formula & symmetry & functional & G$_{VRH}$ [GPa] & Hill-averaged Young's modulus [GPa] & elastic constant C$_{11}$ [GPa] & elastic constant C$_{12}$ [GPa] & elastic constant C$_{13}$ [GPa] & elastic constant C$_{33}$ [GPa] & measured \\
\hline
hexagonal ZnTe & P6$_{3}$mc & bond-order (force field) & 21.46 & 57.40 & 87.87 & 45.98 & 41.00 & 97.64 & ZnTe (F-43m): shear modulus 23.5 GPa, Young's modulus 61.1 GPa \\